[hybrid DFT (HSE06)] Ru2Ni3CuAl6 (space group P4mm), neutral Cu-on-Al antisite (site 1 of 6), 48-atom cell: density of states within about 0.4 eV of the Fermi level = 0.307 states/eV per atom
[DFT-PBEsol] paramontroseite vanadium dioxide: density of states within about 0.4 eV of the Fermi level = 0.511 states/eV per atom, spin polarisation near the Fermi level = 86.25 %, largest spin moment on one atom = 0.840 μB